Task: estimate the r²SCAN+rVV10 result for a gain peak (mostly the O-H stretch of hydrogen-bonded OH bonded to Si; the lower in wavenumber of 2 such) in the infrared difference spectrum (after less before, reacting groups only, field normal to the surface, 20 cm-1 line width) of the step O-H* + Hf(OMe)4 → O-Hf(OMe)3* + MeOH on α-cristobalite SiO2(101) with a single-silanol density of 4.9 nm⁻² (cell area 1.6 nm²) (remark: not checked against measurements; the product may have lower forms).
Answer: integrated absorption intensity A gained per cell, as for one IR line of equal height 150 km/mol